DFT results

r2SCAN+rVV10, for the best-conducting or the mean polarisation gives Sr₃Si₄As [R3̄m, #166] (remark: above a zero of ε1 at 0.81 eV that is too damped to count) an energy of the lowest-lying plasmon mode for the most conducting or the mean polarization of 13.74 eV.